Simulation summary

- fluorine substituting for oxygen in amorphous indium gallium zinc oxide (In:Ga:Zn = 1:2:1), at an O site originally bonded to Ga at 1.83 Å, Zn at 1.91 Å, Ga at 1.97 Å, Fermi level at the conduction band minimum, against ½F2 and ½O2: r2SCAN (remark: a learned potential made the glass; not checked against measurements; one site in one model; may include the glass's own relaxation; the ion has left its site, so it's more like an interstitial near a neutral vacancy) formation energy (charge -1) 0.48 eV
- F_i in a-In-Ga-O (In:Ga = 1:2), fluoride site in the -1 state, F–cation distances 1.94 Å (Ga) and 2.28 Å (In), EF at the CB edge, ref. ½F₂: r2SCAN (remark: a learned potential made the glass; not checked against measurements; one site in one model; includes a lasting rearrangement of the glass) formation energy (charge -1) -3.61 eV
- vacant O site near the boundary between non-crystalline HfO₂ and non-crystalline InGaZnO₄, at a depth of 2.8 Å in amorphous InGaZnO₄ from interface 2, with 1 Ga, 2 In and 1 Zn nearest neighbors, EF = E_VBM of a-InGaZnO₄, relative to molecular O₂: HSE06 (remark: one site in one model; not checked against measurements) formation energy (charge 0) 3.79 eV
- N₂ molecule at an interstitial site in amorphous InGaZnO with an In:Ga:Zn ratio of 4:1:1, site next to a void, relaxing at q = 0 to an N₂ molecule with one N–In bond of 2.41 Å and no metal bond on the other N, Fermi level at the CBM, referenced to gas-phase N₂: HSE06 (remark: a learned potential made the glass; not checked against measurements; without dispersion; one site in one model) formation energy (charge 0) 1.03 eV
- star-C4 adsorbed on Ru(10-15), star-C4: three bare carbon atoms around a fourth: rev-vdW-DF2 (remark: this method missed its lab check) formation energy (against CH4(g) and H2(g)) 6.04 eV
- Zr(MeCp)2 adsorbed on Si-terminated ZrSi2(021) (axes c < a < b): optB88-vdW//rev-vdW-DF2 (remark: the same calculation in rev-vdW-DF2 missed its lab check) formation energy (against Zr(s), CH4(g) and H2(g)) 8.74 eV
- Si2 adsorbed on Al-terminated θ-CuAl2(001): rev-vdW-DF2 (remark: this method missed its lab check; some starts fell apart, so it may be short-lived) formation energy (against SiH4(g) and H2(g)) -0.25 eV
- cyclo[CH(SiH2)CHCHCHCH] adsorbed on Mo/Si-terminated tetragonal MoSi2(110): r2SCAN+rVV10//rev-vdW-DF2 (remark: the same calculation in rev-vdW-DF2 missed its lab check) formation energy (against SiH4(g), CH4(g) and H2(g)) 4.34 eV
- HfCl₂(ads) on HfN(100) with Hf/N termination: rev-vdW-DF2 (remark: this method missed its lab check) formation energy (against Hf(s), HCl(g) and H2(g)) -4.24 eV
- incoming Al atom adsorbed on Rh(111) with 9.9 AlCl per nm² already on the surface, simulation cell of 1.01 nm² in the surface plane: optB88-vdW//rev-vdW-DF2 (remark: the same calculation in rev-vdW-DF2 missed its lab check on clean surfaces; the layer rearranges into a higher form than its reference, and a lower one may exist) formation energy (against Al(s)) -0.56 eV, change in adsorption energy from the clean surface (positive if weaker) 0.62 eV
- SiClI/TiSi₂(021) adsorption system (C49 phase, Si outermost layer, axes ordered a < c < b): rev-vdW-DF2 (remark: this method missed its lab check) formation energy (against HCl(g), SiH4(g), HI(g) and H2(g)) -2.38 eV
- AlCl2 adsorbed on Al/Sc-terminated Al3Sc(111): r2SCAN+rVV10//rev-vdW-DF2 (remark: the same calculation in rev-vdW-DF2 missed its lab check) formation energy (against Al(s), HCl(g) and H2(g)) -3.43 eV
- Ir(211) with adsorbed Ir(CH₂CHCH₂): rev-vdW-DF2 (remark: this method missed its lab check) formation energy (against Ir(s), CH4(g) and H2(g)) 1.52 eV
- an O vacancy near the interface of amorphous Al2O3 on amorphous SiO2, 2.6 Å into the amorphous Al2O3 from interface 1, at a site bonded to 3 Al, Fermi level at the VBM of amorphous Al2O3, against O2 molecules: HSE06 (remark: one site in one model; a nearby site is lower; a lower state of another sort isn't counted; not converged with the cell's size; a lower structure may be missing; not checked against measurements) formation energy (charge +2) -0.91 eV
- W(110) with adsorbed CHCHCHCHCHCH: r2SCAN+rVV10//rev-vdW-DF2 (remark: the same calculation in rev-vdW-DF2 missed its lab check) formation energy (against CH4(g) and H2(g)) 3.68 eV
- MoCp(CO)2 adsorbed on Mo(110): optB88-vdW//rev-vdW-DF2 (remark: the same calculation in rev-vdW-DF2 missed its lab check) formation energy (against Mo(s), CH4(g), H2O(g) and H2(g)) 4.79 eV
- N(CH3)2 adsorbed on Si-terminated TiSi(210) (axes b < c < a): r2SCAN+rVV10//rev-vdW-DF2 (remark: the same calculation in rev-vdW-DF2 missed its lab check) formation energy (against CH4(g), NH3(g) and H2(g)) 1.27 eV
- extra H atom at an interstitial site near the amorphous HfO₂/amorphous InGaZn₄O₇ interface, on the a-InGaZn₄O₇ side, 1.1 Å from interface 1, bonds: 1 O at charge +1, 1 Hf and 1 Zn at charge -1, Fermi level at the valence band maximum of a-InGaZn₄O₇, chemical potential from H₂ molecules: HISS (remark: one site in one model; not checked against measurements) formation energy (charge +1) -3.59 eV, formation energy (charge -1) 4.11 eV
- cyclo[C(CCH2)CCCHCH] adsorbed on Ni/Si-terminated NiSi(111): optB88-vdW//rev-vdW-DF2 (remark: the same calculation in rev-vdW-DF2 missed its lab check) formation energy (against CH4(g) and H2(g)) 7.73 eV
- F on O's site in amorphous Ga2O3, at an O site originally bonded to Ga at 1.82 Å, Ga at 1.87 Å, Ga at 2.16 Å, Fermi level at the conduction band minimum, against ½F2 and ½O2: HSE06 (relaxed in HSE06) (remark: a learned potential made the glass; not checked against measurements; one site in one model) formation energy (charge +1) 0.02 eV, formation energy (charge -1) -0.02 eV
- adsorbed SiICH₃ on the Si-terminated (011) facet of PtSi (axes chosen so that b < a < c): optB88-vdW//rev-vdW-DF2 (remark: the same calculation in rev-vdW-DF2 missed its lab check) formation energy (against CH4(g), SiH4(g), HI(g) and H2(g)) -1.35 eV
- interstitial Cl in amorphous In-Ga-Zn-O with an In:Ga:Zn atomic ratio of 2:2:1, where at charge -1 it settles as chloride, Cl forming a 2.40 Å bond to Zn and a 2.54 Å bond to In, Fermi level at the bottom of the conduction band, ½Cl₂ as the reference state: r2SCAN (remark: a learned potential made the glass; not checked against measurements; one site in one model; includes a lasting rearrangement of the glass) formation energy (charge -1) -0.57 eV
- Cl_i in a-Ga-Zn-O (Ga:Zn = 1:5), site average, EF at the conduction-band edge, referenced to ½Cl₂: r2SCAN (remark: a learned potential made the glass; not checked against measurements) formation energy (charge -1) -1.47 eV
- AlH(CH₃) on Al/Ni-terminated NiAl(110) with 12.8 preadsorbed Al atoms/nm², simulation cell of 0.94 nm² in the surface plane: rev-vdW-DF2 (remark: this method missed its lab check on clean surfaces; an adsorbed state may be short-lived) formation energy (against Al(s) and CH4(g)) 0.31 eV, change in adsorption energy from the clean surface (positive if weaker) 0.80 eV